Computed values

Os₂PuSi₂ (space group I4/mmm) was studied in DFT (r2SCAN), where its per-atom electron population of the occupied Si(3p) states equals 2.7 and its Si 3p-band center vs. EF (occupied states) equals -3.84 eV.
Within r2SCAN+rVV10 shifted to the HSE06 gap, Tl3DyBi2Se6 (space group C2/m) is found to have a refractive index along the b axis at 589 nm of 4.46, an index of refraction at 589 nm approximately perpendicular to the bc-plane of 4.49 and a 589 nm refractive index for polarization 3° off the c-axis of 4.69.
CsK2LiBr4 (space group Cmcm) was studied in r2SCAN + SOC, where its spin-splitting energy ΔE (VB) equals 0.00 meV, its spin-splitting coefficient αVB equals 0.00 eV Å, its spin splitting of the conduction band equals 0.00 meV and its coefficient α of the linear-in-k spin splitting in the conduction band equals 0.00 eV Å.
Within r2SCAN+rVV10, CuBiP₂Se₆ (space group P-31c) is found to have an electron DOS mass mde of 0.25 mₑ, a CB effective density of states at 300 K of 3.1e+18 cm^-3, an energy separation to the next conduction band of 0.19 eV, a hole effective mass mp* of 1.7 mₑ, a hole density-of-states effective mass of 5.8 mₑ and an effective density of states in the valence band at 300 K of 3.5e+20 cm^-3.
C₈H₁₅N₃O₂S (space group P-1) was studied in r2SCAN+rVV10, where its theoretical minimum direct band gap equals 3.34 eV.
Ba₄KSb₃O (space group I4/mcm) was studied in r2SCAN+rVV10, where its per-atom electron population of the occupied K(3p) states equals 6.0, its band center ε_3p − E_VBM of occupied K states equals -14.37 eV, its per-atom electron population of the occupied Ba(5p) states equals 5.9, its band center ε_5p − E_VBM of occupied Ba states equals -13.07 eV, its per-atom electron population of the occupied Sb(5s) states equals 1.8 and its band center ε_5s − E_VBM of occupied Sb states equals -7.92 eV.
GaIr₂Ti₃ (space group P4/mmm) was studied in DFT (r2SCAN), where its logarithmic derivative of the magnetic moment with respect to volume equals 2.57 and its inverse volume compressibility equals 168 GPa.
Ag2In2SiSe6 (space group Cc) was studied in r2SCAN+rVV10, where its average atomic basin volume of silver from Bader analysis equals 22.4 Å³, its average atomic basin volume of indium from Bader analysis equals 20.0 Å³, its average atomic basin volume of silicon from Bader analysis equals 7.7 Å³ and its average atomic basin volume of selenium from Bader analysis equals 31.6 Å³.
Within DFT (r2SCAN), GaNi₂La (space group R-3m) is found to have a V/N of 18.2 Å^3/atom.
GaSr₂Si (space group P2₁/m) was studied in DFT (r2SCAN), where its strontium 4d density of states at the Fermi energy per eV per strontium atom equals 0.47, its gallium 4s density of states at the Fermi energy per eV per gallium atom equals 0.010, its gallium 4p density of states at the Fermi energy per eV per gallium atom equals 0.73 and its silicon 3p density of states at the Fermi energy per eV per silicon atom equals 0.29.
VF₄ (vanadium tetrafluoride) (space group Cmmm) was studied in r2SCAN+U+rVV10, where its electron DOS mass mde equals 11 mₑ, its CB effective density of states at 300 K equals 8.7e+20 cm^-3, its separation between the lowest conduction band and the next one of the same spin equals 0.01 eV, its energy of the opposite-spin conduction band minimum above the CBM equals 0.69 eV, its hole effective mass mp* equals 7.5 mₑ and its hole density-of-states effective mass equals 18 mₑ.
Within DFT (r2SCAN), Pd₈V₂Ta (space group C2/m) is found to have a product of resistivity and electron mean free path along the least favourable axis of 27.7 ×10⁻¹⁶ Ω m².